Simulation summary

compound, symmetry, case, method, remark, result
the aqueous oxidation of the Si-H bond of SiH(SiH3)2-H (a cluster model of silicon) by H2O2 with HCl, -, "3 further explicit waters, etchant at 1 mol/L, its parts already together, one-step oxidation", ωB97M-V/SMD//B3LYP-D4, "this method missed its lab check; probably too high, as this functional overestimates saddles with a long O-O bond", "Gibbs energy of the transition state relative to the separated reactants (Si-O forms, H-O forms, Si-H breaks, O-O breaks and H transfer, 25 °C) 140.3 kJ/mol"
WSi2, "I4/mmm, No. 139", "C11b structure, uniaxial compression along [100], all other stress components relaxed", RPBE, past the first instability in r2SCAN, true compressive stress at 12% compression 46.4 GPa; true compressive stress at 13.4% compression 49.9 GPa; true compressive stress at 13.7% compression 50.2 GPa; true compressive stress at 14% compression 50.1 GPa; true compressive stress at 14.5% compression 48.5 GPa; true compressive stress at 15% compression 15.9 GPa
gas-phase reaction Zn(SH)2 → Zn(SH) + SH, -, -, PBE0-D3(BJ), -, reactant Zn-S distance to the leaving group 2.144 angstrom; cumulative Wiberg-Mayer bond order of the leaving ligand to the remaining fragment 0.58; reciprocal of the compliance constant of the bond that breaks 220 N/m; Bader fragment charge of the leaving ligand before dissociation -0.43 e; vertical electronic dissociation energy (unrelaxed fragments) 355 kJ/mol
Σ59 (7-13)[11-2] symmetric tilt grain boundary in diamond-cubic C, -, -, DFT (PBEsol), "from thin grains and few k-points, so it can be tenths of an eV off", highest occupied level relative to the bulk valence band maximum -0.30 eV; energy of the lowest empty state relative to the bulk conduction-band edge -0.06 eV
monoclinic P21/c Hf0.5Zr0.5O2 with 3.12% Si substitution on the cation sublattice and 1.56% uncompensated vacancies on the O sublattice, -, "fully relaxed, single Zr16Hf15SiO63 SQS", DFT (PBEsol), not checked against measurements, "average clamped static dielectric constant 19.4; average high-frequency dielectric constant ε_∞ 5.42; minimum principal static dielectric constant (clamped, constant strain) 15.9; middle principal static relative permittivity at fixed strain 19.9; highest principal static relative permittivity at constant strain 22.4"
vacant N site near the boundary between SiO2 and GaN(1-100), -, "GaN side of interface 2, depth 6.2 Å, 4 Ga first neighbours", HSE06 hybrid DFT, one site in one model; a metastable level; this method missed its lab check, "vertical trap level above E_V of GaN, charge state +3 → +2 1.35 eV; lattice relaxation energy following the vertical +3 → +2 transition 0.95 eV; vertical trap level above E_V of GaN, charge state +2 → +3 -0.42 eV; lattice relaxation energy following the vertical +2 → +3 transition 0.83 eV; ΔQ between the relaxed geometries of charge states +3 and +2 4.1 amu^½ Å"
bare (-111) surface of monoclinic ZrO2, -, "Cl atom (bonded to 2 Zr of the surface) of reacted SiHCl3 (split into Cl2HSi (on O and Zr) and Cl (on Zr)), adsorption density 0.75 nm⁻²", r2SCAN on r2SCAN+rVV10 geometries, other products may be lower, "ground-state partial charge on Cl from Bader analysis -0.73 e; final-state Bader charge of Cl, including the core-hole charge 0.00 e; gain in QTAIM electron population of the adsorbate due to the core hole (exaggerates the charge transfer) 0.23"
bare (0001)-oriented β-Si3N4 surface, -, "C atom (bonded to 3 H and Al, and to Si of the surface) of intact adsorbed AlMe2Cl, adsorption density 0.67 nm⁻²", r2SCAN on r2SCAN+rVV10 geometries, "the surface is metastable, as it has a lower form; at best metastable, as a reacted form is lower", "ground-state partial charge on C from Bader analysis -0.80 e; final-state Bader charge of C, including the core-hole charge -1.49 e; gain in QTAIM electron population of the adsorbate due to the core hole (exaggerates the charge transfer) 0.25"
clean anatase TiO2(101) surface, -, "ordered monolayer of the phosphonic acid C12H27O3P (R-PO(OH)2 → RPO3H* + H*, R = dodecyl, H* on a surface anion)", rev-vdW-DF2, "this kind of calculation missed its lab check; at one density or more, protons moved, so the layer isn't quite the equation's product", "coverage Γ of lowest E per molecule (tested at 2.58, 3.45 and 5.17) 2.58 molecules/nm²"
the aqueous cleavage of the Sc-O bond of Sc(OH)F(H2O)-OSc(OH)2(H2O) (a cluster model of Sc2O3) by F⁻, -, "3 further explicit waters, etchant at 1 mol/L, a path on which the metal first binds the new group", PBE0-D3(BJ)/SMD//B3LYP-D4, "this method missed its lab check; the metal has fewer neighbors than in many solids, so may react far more easily than its film; the metal may hold too few waters; ωB97M-V's barriers on metals are below measured ones; forms with a further bridge, which can be much lower, were left out", activation free energy at 25 °C (largest rise from the reactants or any earlier minimum) 45.3 kJ/mol; log10 of the Eyring rate constant per bond (s⁻¹) at 25 °C and 1 M etchant 4.9
"magnesium and tantalum co-doped tetragonal-phase ZrO2 (P42/nmc), at 3.12% and 6.25% of cation sites, respectively", -, "fully relaxed, single Zr29Ta2MgO64 SQS", r2SCAN meta-GGA, not checked against measurements, average high-frequency dielectric constant ε_∞ 5.05
single Cr adatom on a free-standing pristine 1T-PtSe2 monolayer, -, -, RPBE on r2SCAN+rVV10 geometries, not checked against measurements; may not be converged; assumes that the spin changes freely, ΔE‡ for passage through the sheet from the most stable site 1.38 eV